At the DFT-r2SCAN level, intermetallic MoCo₂ in Cmcm shows a ΔHf of 0.18 eV per atom.